NaNbO3 (R3m) by PBE0@PBE → calculated band-gap energy 4.94 eV [observed: NaNbO3 (Pbcm): band gap = 3.26 eV]
Fe3CoPdNi (Cm), (010) surface, 3.6 Å film by PET-OMat-S (machine-learned potential) → γ_surf 2.15 J/m²
Al4PAs3 (Amm2), neutral Al vacancy (next to 2 As and 2 P), 32-atom cell by HSE06 (remark: doubtful: the moment doesn't fit the electron count, so bands are partly filled on this k-mesh) → calculated maximum gap around the Fermi energy 1.278 eV, calculated highest occupied to lowest unoccupied eigenvalue gap 0.000 eV, net μ_spin per cell 1.5 μ_B, maximum atom-resolved spin moment 0.209 μ_B
3C-SiC (F-43m), (110) slab, H-terminated 6.2 Å slab by HSE06@PBE → calculated minimum direct energy gap 3.437 eV [observed: bulk SiC (cubic, F-43m): smallest direct gap = 6.0 eV (300 K)]
Cu2ScGaO4 (P-3m1) by PBE → unit-cell edge length a 3.134 Å, c lattice constant 11.50 Å
alpha-Sn (Fd-3m), (111) slab, H-terminated 11.3 Å slab by PBEsol+D3 → IP 4.42 eV
InGaNAs (R3m), (11-20) slab, 7.4-Å-thick slab by PET-MAD-S 1.6 (machine-learned potential) → γ_surf -0.07 J/m²
Li6O2ClBr (P4/mmm), neutral Br vacancy (VBr), supercell of 40 atoms by r2SCAN → net μ_spin per cell 1 μ_B, maximum atom-resolved spin moment 0.017 μ_B